Calculated properties

1. TlRbK2Cl4 (space group P2/m): PET-MAD-S 1.6 (machine-learned potential) (remark: without LO-TO splitting) ω_max(Γ) 149 cm-1
2. LaRu2Ge (space group No. 63): PET-MAD-S 1.6 (machine-learned potential) (remark: without LO-TO splitting) ω_max(Γ) 271 cm-1
3. LaYBi2 (space group No. 123): DFT (PBEsol) (remark: without LO-TO splitting) ω_max(Γ) 139 cm-1
4. FeCu8 (space group I4/mmm): EAM (force field) (remark: without LO-TO splitting) ω_max(Γ) 245 cm-1
5. CrRuP (space group Pnma): SevenNet-l3i5 (machine-learned potential) (remark: without LO-TO splitting) ω_max(Γ) 410 cm-1
6. Ta3Ru4Ti (space group No. 139): PET-OMat-S (machine-learned potential) (remark: without LO-TO splitting) ω_max(Γ) 251 cm-1
7. V2RhPd (space group No. 123): DFT (PBEsol) (remark: without LO-TO splitting) ω_max(Γ) 296 cm-1
8. CdGa4P4S (space group No. 160): PET-OMAD-S (machine-learned potential) (remark: without LO-TO splitting) ω_max(Γ) 368 cm-1
9. MgScNO (space group No. 57): DFT (PBEsol) (remark: without LO-TO splitting) ω_max(Γ) 627 cm-1
10. Rh2Ga2Ge (space group No. 164): MACE-MPA-0 (machine-learned potential) (remark: without LO-TO splitting) ω_max(Γ) 217 cm-1
11. MgMoN2 (space group P63/mmc), +1.5% biaxial strain in the (0001) plane: DFT (PBEsol) (remark: without LO-TO splitting) ω_max(Γ) 763 cm-1
12. WPdNi2Ge2 (space group No. 99): DFT (PBEsol) (remark: without LO-TO splitting) ω_max(Γ) 290 cm-1
13. Gd2Si2O7 (space group C2/m): SevenNet-l3i5+D3(BJ) (machine-learned potential) (remark: without LO-TO splitting) ω_max(Γ) 1050 cm-1
14. ordered Ta0.5Nb0.5N (space group No. 44): DFT (PBEsol) (remark: without LO-TO splitting) ω_max(Γ) 595 cm-1
15. Ge4SnO5 (space group I4): MACE-MPA-0 (machine-learned potential) (remark: without LO-TO splitting) ω_max(Γ) 464 cm-1
16. C6H3F3 (space group No. 15), at 4.5 GPa: SevenNet-l3i5+D3(BJ) (machine-learned potential) (remark: doubtful: it relaxed to a cell whose proportions differ from the given one's by over 8%; without LO-TO splitting) ω_max(Γ) 3286 cm-1
17. VNi (space group I41/amd): MEAM (force field) (remark: without LO-TO splitting) ω_max(Γ) 462 cm-1
18. HfV2C2 (space group No. 71): hybrid DFT (HSE06) (remark: without LO-TO splitting) ω_max(Γ) 710 cm-1
19. Ti5Al2CN2 (space group No. 166): MACE-MPA-0 (machine-learned potential) (remark: without LO-TO splitting) ω_max(Γ) 590 cm-1
20. C12H14Ru (space group P212121), at 1.5 GPa: HSE06+D3(BJ) (remark: without LO-TO splitting) ω_max(Γ) 3248 cm-1
21. Pt3Ag2Cu2 (space group C2/m): DFT (PBEsol) (remark: without LO-TO splitting) ω_max(Γ) 200 cm-1
22. PtGeTe (space group No. 29): DFT (PBEsol) (remark: without LO-TO splitting) ω_max(Γ) 236 cm-1
23. MoZn12 (space group No. 204): DFT (PBEsol) (remark: without LO-TO splitting) ω_max(Γ) 232 cm-1
24. ZnZrO3 (zinc zirconate) (space group No. 140): rigid-ion Morse (force field) (remark: without LO-TO splitting) ω_max(Γ) 1034 cm-1
25. Ir2NiSn (space group P4/mmm): optB88-vdW (remark: without LO-TO splitting) ω_max(Γ) 212 cm-1
26. Sr2RuZnO6 (space group C2/m): CHGNet 0.3.0 (machine-learned potential) (remark: without LO-TO splitting) ω_max(Γ) 662 cm-1
27. Mo2P (dimolybdenum phosphide) (space group No. 140): hybrid DFT (HSE06) (remark: without LO-TO splitting) ω_max(Γ) 417 cm-1
28. ordered Cd0.5Hg0.5S0.5Te0.5 (space group No. 156), +1% biaxial strain in the (11-20) plane: DFT (LDA) (remark: without LO-TO splitting) ω_max(Γ) 249 cm-1
29. Ni2AgCuIn2 (space group No. 156): MACE-MPA-0 (machine-learned potential) (remark: without LO-TO splitting) ω_max(Γ) 191 cm-1
30. TiMo2 (space group No. 194): PET-OMat-S (machine-learned potential) (remark: without LO-TO splitting) ω_max(Γ) 341 cm-1
31. Y3Mn4Ge4 (space group Immm): PET-OMat-S (machine-learned potential) (remark: without LO-TO splitting) ω_max(Γ) 254 cm-1
32. Np (neptunium) (space group No. 129), +3% biaxial strain in the (001) plane: DFT (r2SCAN) (remark: without LO-TO splitting) ω_max(Γ) 127 cm-1